We ran harmonic transition-state theory on rev-vdW-DF2 on the reaction between adsorbed NH₃ and one oxygen adatom giving surface-bound NH₂ and OH on the Si-terminated (011) face of MnP-structured RhSi (axes chosen so that b < a < c) (remark: this method missed its lab check on barriers) and found that its common logarithm of the rate constant of the back reaction in s⁻¹ per site, at 300 °C and unit coverages is 2.6. When a Zr atom (bonded to 4 N) of gaseous tetrakis(diethylamido)zirconium (Zr(NEt2)4) (single molecule in vacuum) is calculated with HSE06 ΔSCF on r2SCAN+rVV10 geometries (remark: its lab check passed, but lacked some of these elements; its calibration, in a metal, may not carry over; less sure for a transition metal in a compound), the EB(Zr 3d5/2) (E_vac = 0, calibrated to one experimental line) is 185.09 eV. We ran r2SCAN with semicore states on a Zn atom (bonded to 4 O at 1.86 to 2.04 Å) in a-InGaZnO (In:Ga:Zn = 1:2:1) (non-defective cell, melt-quench realization 4) (remark: such values missed their lab check; a learned potential made the glass; the sign means little, as η is near 1) and found that its C_Q(⁶⁷Zn) is 26.8 MHz. We ran RPBE on the jump of one host Cu atom into a neighboring Cu vacancy in CuAl in C2/m (2.54 Å jump with fractional vector 0.11, 0, -0.23, from the 2a Cu site to the 4i Cu site whose nearest neighbor is Al at 2.49 Å, cell with β = 125°) (remark: not checked against measurements) and found that its migration barrier is 0.94 eV and its backward hop barrier is 0.68 eV. We ran r2SCAN-D4//ωB97X-D3(BJ) on the gas-phase DEA channel SiH₃(OCH₂CF₃) + e⁻ → SiH₃ + OCH₂CF₃⁻ (remark: not checked against measurements) and found that its thermochemical threshold at 0 K is 2.04 eV. When wurtzite Ga0.75Sc0.25N with B on 8.33% of the cation sites (stress-free, one quasi-random Ga32Sc12B4N48 cell, uniform polarization reversal through the layered hexagonal structure) is calculated with r²SCAN (remark: the same calculation in r2SCAN+rVV10 missed its lab check; real films switch at far lower fields), the forward-switching intrinsic Ec, from the steepest gradient of the energy–polarization path is 24.2 MV/cm and the ideal coercive field from the steepest point of the switching energy profile, backward is 27.6 MV/cm. We ran r2SCAN+rVV10 on a coherent epitaxial Zn film on Cu(100) and found that its biaxial strain ε vs. fcc (100) at equal volume per atom (tensile > 0) is -7.4 %. When rutile TiO2 with 1 Zr for Ti in 16 formula units (stress-free, space group Fmmm, the ideal rutile cell's axes a ≤ b, single domain at 0 K and fixed strain) is calculated with r2SCAN+rVV10 with PBEsol's Born charges and ε∞ (remark: this method missed its lab check; a very soft mode makes the permittivity uncertain along one axis; functionals disagree over twofold along one direction; functionals disagree on whether it's polar; its symmetry isn't settled; undoped rutile TiO2 comes out much too soft), the minimum principal static relative permittivity is 580, the second-largest principal static dielectric constant is 2580 and the largest principal component of the total (electronic + ionic) static dielectric tensor is 2940. We ran r²SCAN on an O atom (bonded to 3 Ga; 2.81 Å from the defect) at an O vacancy holding one H (charge +1; as H on metal; the missing O was bonded to 1 In, 1 Ga and 2 Zn; nearest metals Ga at 1.9 Å, Zn at 2.0 Å, In at 2.3 Å, Zn at 2.6 Å and Ga at 3.5 Å) in amorphous InGaZnO4 of low density (5.53 g/cm³) (remark: such values missed their lab check; a learned potential made the glass) and found that its C_Q (e²qQ/h) of ¹⁷O is 4.77 MHz and its asymmetry parameter η of the electric field gradient tensor is 0.15. We ran r2SCAN+rVV10 on the reaction Ru(EtCp)2 → C14H17Ru* + H* (by C-H scission; Ru(EtCp)2 = bis(ethylcyclopentadienyl)ruthenium) at a full inhibitor layer of butylphosphonic acid (bound by BuPO3H2 → PC4H10O3* + ½ H2; 5.4 per nm²), less one molecule per cell, on bare Cu(111) surface (in-plane cell area 1.48 nm²) (remark: not checked against measurements; the inhibitors move aside, over an unknown barrier; the reference layer relaxed to a lower form) and found that its ΔE, separated reactants → adsorbed products is 1.75 eV. When a surface Mo atom (bonded to H and 10 Mo, and to Si of the adsorbate; level with the adsorbate-free surface's top heavy atom) beside the adsorbed product of the step SiH2Cl* → SiH2* + Cl* (earlier: SiH2Cl2 dissociates at its bond to Cl) on pristine Mo(110) (coverage = 0.89/nm2) is calculated with r2SCAN+rVV10 (remark: the product may have lower forms), the d(Mo–H) is 1.83 Å, the minimum Mo–Mo bond length is 2.65 Å, the maximum bond distance r_max(Mo–Mo) is 3.23 Å and the r(Mo_surf–Si_ads) is 2.47 Å. We ran HSE06-D3(BJ)//r2SCAN+rVV10 on the reaction O-[C4H12NSi]* + MoCl5 → O-MoCl4* + [C4H12NSi]Cl at a full inhibitor layer of bis(dimethylamino)dimethylsilane (bound by SiMe2(NMe2)2 + H* → SiC4H12N* + C2H7N; 1.4 per nm²), less one molecule per cell, on Cu₂O(100) model of the Cu native oxide, with 5.6 bridging OH sites per nm² (in-plane cell area 1.43 nm²) (remark: not checked against measurements) and found that its saddle-point energy relative to the isolated reactants is 0.27 eV.